cubic lanthanum nickel manganese sulfide (La2NiMnS6) in #225 / PET-OMat-S (machine-learned potential) / volume 19.4 Å³ per atom
orthorhombic lutetium rhodium cobalt carbide (Lu2RhCoC2) in #47 / PBEsol / volume 14.4 Å³ per atom
tetragonal tungsten sulfide (WS3) in #130, under 1.5 GPa pressure / PET-OMat-S (machine-learned potential) / volume 24.3 Å³ per atom
trigonal indium gallium antimonide (In2GaSb3) in #156 / r²SCAN / volume 32.8 Å³ per atom